Computed values

- SnSeTe [C2/m], -0.5% biaxial strain in the (100) plane: HSE06 (remark: doubtful: the average over energy may be far from the value at the Fermi level itself, and can even change the other way) electronic density of states near the Fermi level (within about 0.2 eV) 0.283 states/eV per atom
- TaGe [P6_3/mmc]: AM05 electronic density of states near the Fermi level (within about 0.2 eV) 0.500 states/eV per atom, Fermi-surface average of v_F 5.589 10⁵ m/s
- LaAuAg [I4mm]: HISS electronic density of states near the Fermi level (within about 0.2 eV) 0.372 states/eV per atom, Fermi-surface average of v_F 7.455 10⁵ m/s
- TiS2 [P6_3/mmc]: LDA (VWN) electronic density of states near the Fermi level (within about 0.2 eV) 0.437 states/eV per atom
- Cu2GeTe3 [Imm2], uniaxially strained by -0.5% along [001]: PBEsol electronic density of states near the Fermi level (within about 0.2 eV) 0.177 states/eV per atom, E(ε) − E(0) 0.092 meV atom⁻¹, axial stress under uniaxial loading (tensile positive) -0.186 GPa
- Fe5Co2Pt2Ni [P4mm], +2.4% (100) biaxial strain: r²SCAN electronic density of states near the Fermi level (within about 0.2 eV) 0.626 states/eV per atom, spin polarization around the Fermi energy -56.05 %, maximum spin magnetic moment on a single atom 3.208 Bohr magnetons
- AgInGa5 [P4/mmm], +1.2% biaxial strain in the (110) plane: PBEsol electronic density of states near the Fermi level (within about 0.2 eV) 0.361 states/eV per atom, half-trace of the in-plane stress tensor (compression negative) -0.098 GPa
- UNi2P2 [I4/mmm], +0.75% uniaxial strain along [110]: HSE06 electronic density of states near the Fermi level (within about 0.2 eV) 0.308 states/eV per atom, spin polarization around the Fermi energy 17.78 %, maximum spin magnetic moment on a single atom 2.025 Bohr magnetons
- W2Ta3Ni [P4/mmm]: PBEsol electronic density of states near the Fermi level (within about 0.2 eV) 0.931 states/eV per atom
- Ba2SrAlO [P4/mmm], constrained to the Ba2SrInO lattice: MS-PBEl electronic density of states near the Fermi level (within about 0.2 eV) 0.688 states/eV per atom
- Sc2Hf2CoIrCu2 [P-4m2], +4.5% biaxial strain in the (100) plane: PBEsol electronic density of states near the Fermi level (within about 0.2 eV) 0.774 states/eV per atom, E(ε) − E(0) 39.12 meV atom⁻¹, half-trace of the in-plane stress tensor (compression negative) 8.019 GPa
- Mn3CoNi4 [P4/mmm], +3% (001) biaxial strain: TASK electronic density of states near the Fermi level (within about 0.2 eV) 0.486 states/eV per atom, spin polarization around the Fermi energy -46.22 %, maximum spin magnetic moment on a single atom 3.731 Bohr magnetons